Q: What does r2SCAN give for a missing Al atom in VAl3 (I4/mmm) (Al on 2b sites, Al3Ti prototype (D0_22)) (remark: its electronic state is unsure)?
A: The Ω_rel (supercell size: 256 sites) is -3.0 Å^3 and the shortest vacancy–Al distance is 2.70 angstrom.

Q: What does PBEsol give for a Si interstitial defect in ordered Hf0.5Zr0.5O2 (Pc) (alloy with ordered site occupancies, in the most stable geometry found along its diffusion pathway) (remark: a rival form or path lies close; not checked against measurements)?
A: The relaxation volume (charge state +4, electron reservoir at the VBM) is 16.4 Å^3 and the relaxation volume at charge +4, Fermi level at the bottom of the conduction band is 25.4 Å^3.

Task: estimate the r2SCAN result for Zr on Al's site in Al3Zr (Pm-3m).
Answer: Ω_rel (supercell size: 108 sites) 11.4 Å^3 and Bader charge of the Zr antisite atom 0.63 e

Task: estimate the HSE06 result for the H–H complex (H_i–H_i) in 4H-SiC (most favourable atomic arrangement for each defect charge) (remark: the pair may not be bound; not checked against measurements).
Answer: relaxation volume (charge state -2, electron reservoir at the VBM) 5.5 Å^3, relaxation volume at charge -2, Fermi level at the bottom of the conduction band 4.8 Å^3, strain derivative of the defect formation energy, dE_f/dε, for biaxial tension in the (001) plane, q = -2, EF at the VBM -51 meV/%, dE_f/dε for uniaxial stress ∥ [100] (ε > 0 in tension, q = -2, EF = E_VBM, min. over orientations) -25 meV/% and max. dE_f/dε over orientations (uniaxial stress ∥ [100], tensile ε > 0, q = -2, EF = E_VBM) -15 meV/%

Task: estimate the DD-r2SCAN result for the O–O complex (O_i–O_i) in monoclinic Ga2O3 (most favourable atomic arrangement for each defect charge) (remark: not checked against measurements).
Answer: relaxation volume (charge state -2, electron reservoir at the VBM) 14.1 Å^3, relaxation volume at charge -2, Fermi level at the bottom of the conduction band -0.2 Å^3, strain derivative of the defect formation energy, dE_f/dε, for biaxial tension in the (001) plane, q = -2, EF at the VBM -182 meV/% and strain sensitivity of the charged-state formation energy at the VBM, q = -2, uniaxial tensile stress along [100], signed per unit tensile strain 0 meV/%

Q: What does r2SCAN give for a C-for-N substitution in sinoite (Si2N2O) (most favourable atomic arrangement for each defect charge) (remark: not checked against measurements)?
A: The relaxation volume in charge state 0 is 5.2 Å^3.

Q: What does r2SCAN give for a Mg-for-Al substitution in TiAl3 (I4/mmm) (Al on 2b sites, Al3Ti prototype (D0_22))?
A: The Ω_rel (supercell size: 256 sites) is 5.1 Å^3, the d_min(defect–Ti) is 2.78 angstrom and the Q_Bader(Mg), defect atom is 1.48 e.

Q: What does r2SCAN give for a N interstitial defect in LiAl3 (Pm-3m)?
A: The Ω_rel (supercell size: 216 sites) is 2.4 Å^3, the d_min(defect–Al) is 1.97 angstrom and the Q_Bader(N), defect atom is -2.75 e.

Q: What does HSE06 give for a H interstitial defect in C-type Y2O3 (lowest-energy state along the hop path) (remark: not checked against measurements)?
A: The relaxation volume (charge state +1, electron reservoir at the VBM) is 2.7 Å^3 and the relaxation volume at charge +1, Fermi level at the bottom of the conduction band is 7.3 Å^3.

Task: estimate the r2SCAN result for P on Si's site next to interstitial H in beta-Si3N4 (P63/m) (in its lowest form at each charge) (remark: not checked against measurements).
Answer: relaxation volume in charge state 0 2.5 Å^3, formation energy sensitivity to equibiaxial tensile strain in the (001) plane for the defect with charge 0, ∂E_form/∂ε -193 meV/%, minimum ∂E_form/∂ε over orientations, uniaxial tension along [100] with lateral relaxation, charge state 0 -75 meV/% and strain derivative of the defect formation energy for uniaxial stress along [100] (tensile strain positive), charge state 0, maximum over defect orientations -26 meV/%

Task: estimate the PBEsol result for a vacancy of Ni in Ni (Fm-3m) (remark: the same calculation in RPBE missed its lab check).
Answer: V_rel -3.8 Å^3, strain derivative of the formation energy under tensile biaxial strain in the (111) plane 76 meV/% and dE_f/dε (uniaxial stress ∥ [100], tensile ε > 0) 15 meV/%

Task: estimate the DD-r2SCAN result for the O–O complex (O_P–O_P) in zinc-blende InP (F-43m) (most favourable atomic arrangement for each defect charge).
Answer: relaxation volume (charge state +2, electron reservoir at the VBM) -21.1 Å^3, relaxation volume at charge +2, Fermi level at the bottom of the conduction band 7.0 Å^3, lowest (most negative or least positive) strain derivative of the formation energy among defect orientations, (001) biaxial tension, charge state +2, Fermi level at the valence band maximum 71 meV/%, max. slope of formation energy vs. (001) biaxial tensile strain across orientational variants of the defect, q = +2, EF = VBM 92 meV/%, dE_f/dε for uniaxial stress ∥ [110] (ε > 0 in tension, q = +2, EF = E_VBM, min. over orientations) -18 meV/% and max. dE_f/dε over orientations (uniaxial stress ∥ [110], tensile ε > 0, q = +2, EF = E_VBM) 88 meV/%

Q: What does r2SCAN give for hydrogen trapped by the carbon vacancy in ZrC (Fm-3m) (H in 6-fold Zr coordination) (remark: rough, from a coarse k-mesh)?
A: The V_rel is 1.0 Å^3.

Q: What does HSE06 give for the C–N complex (C_Si–N_Si) in diamond cubic Si (most favourable atomic arrangement for each defect charge)?
A: The relaxation volume in charge state 0 is -35.5 Å^3, the formation energy sensitivity to equibiaxial tensile strain in the (001) plane for the defect with charge 0, ∂E_form/∂ε is 273 meV/%, the minimum ∂E_form/∂ε over orientations, uniaxial tension along [110] with lateral relaxation, charge state 0 is 30 meV/% and the strain derivative of the defect formation energy for uniaxial stress along [110] (tensile strain positive), charge state 0, maximum over defect orientations is 226 meV/%.

Task: estimate the DD-r2SCAN result for Zn on Al's site next to interstitial H in wurtzite AlN (P63mc) (in its lowest form at each charge) (remark: not checked against measurements).
Answer: relaxation volume (charge state +1, electron reservoir at the VBM) 8.7 Å^3, relaxation volume at charge +1, Fermi level at the bottom of the conduction band 15.8 Å^3, strain derivative of the defect formation energy, dE_f/dε, for biaxial tension in the (001) plane, q = +1, EF at the VBM -24 meV/%, dE_f/dε for uniaxial stress ∥ [100] (ε > 0 in tension, q = +1, EF = E_VBM, min. over orientations) -45 meV/% and max. dE_f/dε over orientations (uniaxial stress ∥ [100], tensile ε > 0, q = +1, EF = E_VBM) 10 meV/%

Task: estimate the r2SCAN result for off-center F on the Mo site in Mo3Si (Pm-3n).
Answer: Ω_rel (supercell size: 216 sites) -0.7 Å^3, d_min(defect–Mo) 2.11 angstrom, off-center displacement of the F defect atom 0.92 angstrom and Q_Bader(F), defect atom -0.78 e

Task: estimate the r2SCAN result for a vacancy of Al in rhombohedral LaAlO3 (R-3c) (in its lowest form at each charge) (remark: rough, as the host's stress is far from linear; not checked against measurements).
Answer: relaxation volume (charge state -3, electron reservoir at the VBM) 9.3 Å^3, relaxation volume at charge -3, Fermi level at the bottom of the conduction band 12.1 Å^3, strain derivative of the defect formation energy, dE_f/dε, for biaxial tension in the (001) plane, q = -3, EF at the VBM -168 meV/% and strain sensitivity of the charged-state formation energy at the VBM, q = -3, uniaxial tensile stress along [100], signed per unit tensile strain -38 meV/%

Q: What does DD-r2SCAN give for a Sc-for-La substitution in hexagonal La2O3 (P-3m1) (most favourable atomic arrangement for each defect charge) (remark: not checked against measurements)?
A: The relaxation volume in charge state 0 is -5.6 Å^3, the formation energy sensitivity to equibiaxial tensile strain in the (001) plane for the defect with charge 0, ∂E_form/∂ε is 133 meV/% and the dE_f/dε (uniaxial stress ∥ [100], tensile ε > 0, q = 0) is 26 meV/%.

Task: estimate the RPBE result for a P-for-Ni substitution in B2 AlNi (remark: not checked against measurements).
Answer: V_rel 5.2 Å^3, strain derivative of the formation energy under tensile biaxial strain in the (001) plane -33 meV/% and dE_f/dε (uniaxial stress ∥ [100], tensile ε > 0) -10 meV/%

Task: estimate the HSE06 result for a Ga-on-As antisite defect in CuAu-type In0.5Ga0.5As (atomically ordered alloy, global-minimum geometry for each charge state q) (remark: not checked against measurements).
Answer: relaxation volume in charge state 0 1.8 Å^3, formation energy sensitivity to equibiaxial tensile strain in the (001) plane for the defect with charge 0, ∂E_form/∂ε 82 meV/%, strain coefficient of the formation energy (tension positive) for uniaxial loading along [100] of the tetragonal cell with free lateral relaxation, most negative or least positive over orientations, charge 0 -45 meV/% and max ∂E_form/∂ε for uniaxial stress along tetragonal [100], tension positive, maximum taken over orientations, charge state q = 0 125 meV/%

Task: estimate the DD-r2SCAN result for As on B's site next to interstitial H in cubic BAs (F-43m) (in its lowest form at each charge) (remark: not checked against measurements).
Answer: relaxation volume in charge state 0 20.3 Å^3, formation energy sensitivity to equibiaxial tensile strain in the (001) plane for the defect with charge 0, ∂E_form/∂ε -282 meV/%, minimum ∂E_form/∂ε over orientations, uniaxial tension along [110] with lateral relaxation, charge state 0 -153 meV/% and strain derivative of the defect formation energy for uniaxial stress along [110] (tensile strain positive), charge state 0, maximum over defect orientations -124 meV/%

Q: What does r2SCAN give for a Ni-on-Si antisite defect in Ni3Si (Pm-3m) (remark: it's magnetic in only some functionals)?
A: The Ω_rel (supercell size: 216 sites) is 1.0 Å^3, the d_min(defect–Ni) is 2.47 angstrom, the Q_Bader(Ni), defect atom is 0.09 e and the μ_Ni of the defect atom (local, > 0 if aligned with the cell moment) is 0.97 μB.

Task: estimate the r2SCAN result for a N interstitial defect in CaAl4 (I4/mmm).
Answer: Ω_rel (supercell size: 180 sites) 3.9 Å^3 and d_min(defect–Al) 1.88 angstrom

Q: What does r2SCAN give for As on Si's site next to a vacancy of Si in C54 TiSi2 (Fddd) (in the lowest form on its migration path) (remark: a rival form or path lies close; not checked against measurements)?
A: The V_rel is 1.5 Å^3.

Q: What does RPBE give for a Pt-for-Co substitution in fluorite-type CoSi2 (Fm-3m) (remark: not checked against measurements)?
A: The V_rel is 9.2 Å^3, the strain derivative of the formation energy under tensile biaxial strain in the (001) plane is -74 meV/% and the dE_f/dε (uniaxial stress ∥ [100], tensile ε > 0) is -23 meV/%.

Task: estimate the PBEsol result for a Cl interstitial defect in PtSi (Pnma) (remark: the crystal distorts easily, so it may depend on the cell; a host atom left its site as it relaxed).
Answer: Ω_rel (supercell size: 192 sites) 26.8 Å^3, d_min(defect–Si) 2.11 angstrom and Q_Bader(Cl), defect atom -0.65 e

Task: estimate the DD-r2SCAN result for Au on Zr's site in monoclinic ZrO2 (P21/c) (in its lowest form at each charge) (remark: not checked against measurements).
Answer: relaxation volume (charge state -1, electron reservoir at the VBM) 3.1 Å^3, relaxation volume at charge -1, Fermi level at the bottom of the conduction band 2.8 Å^3, strain derivative of the defect formation energy, dE_f/dε, for biaxial tension in the (001) plane, q = -1, EF at the VBM -144 meV/% and strain sensitivity of the charged-state formation energy at the VBM, q = -1, uniaxial tensile stress along [100], signed per unit tensile strain -15 meV/%

Q: What does HSE06 give for the Mg–F complex (Mg_Zn–F_i) in ZnGaInO4 (P2/m) (ordered cations, ground-state configuration in each charge state) (remark: not checked against measurements)?
A: The relaxation volume (charge state -1, electron reservoir at the VBM) is 5.7 Å^3, the relaxation volume at charge -1, Fermi level at the bottom of the conduction band is 2.1 Å^3, the strain derivative of the defect formation energy, dE_f/dε, for biaxial tension in the (001) plane, q = -1, EF at the VBM is -213 meV/% and the strain sensitivity of the charged-state formation energy at the VBM, q = -1, uniaxial tensile stress along [100], signed per unit tensile strain is -53 meV/%.

Task: estimate the RPBE result for a Mn-vacancy complex (Mn_Co–V_Co) in hcp Co (lowest-energy state along the hop path) (remark: a rival form or path lies close; this method missed its lab check).
Answer: V_rel -2.1 Å^3

Task: estimate the r2SCAN result for a missing Al atom in Al3Zr4 (P6/mmm).
Answer: Ω_rel (supercell size: 189 sites) -3.2 Å^3 and shortest vacancy–Al distance 2.66 angstrom

Q: What does HSE06 give for interstitial Cr in HfO2 (Pca21) (in the lowest form on its migration path) (remark: not checked against measurements)?
A: The relaxation volume (charge state +3, electron reservoir at the VBM) is 20.5 Å^3 and the relaxation volume at charge +3, Fermi level at the bottom of the conduction band is 24.7 Å^3.

Q: What does DD-r2SCAN give for a vacancy of Hf next to a vacancy of O in HfSiO4 (I41/amd) (in its lowest form at each charge) (remark: not checked against measurements)?
A: The relaxation volume in charge state 0 is 5.0 Å^3, the formation energy sensitivity to equibiaxial tensile strain in the (001) plane for the defect with charge 0, ∂E_form/∂ε is -30 meV/%, the minimum ∂E_form/∂ε over orientations, uniaxial tension along [100] with lateral relaxation, charge state 0 is -127 meV/% and the strain derivative of the defect formation energy for uniaxial stress along [100] (tensile strain positive), charge state 0, maximum over defect orientations is 99 meV/%.